{"formula": "bare Cu(111) slab", "case": "reaction Ru(EtCp)2 → Ru(EtCp)* + EtCp* (Ru(EtCp)2 = bis(ethylcyclopentadienyl)ruthenium) at a full inhibitor layer of hexanethiol (bound by HexSH → C6H13S* + ½ H2; 6.1 per nm²), less one molecule per cell,, 1.48 nm² cell", "xc": "r2SCAN+rVV10", "remark": "not checked against measurements; from a constrained structure, not a true saddle; the inhibitors move aside, over an unknown barrier", "TS energy relative to separated reactants [eV]": 5.53, "activation energy from the adsorbed state [eV]": 6.20, "ΔE_TS, inhibited minus uninhibited surface, each at its best site [eV]": 5.66}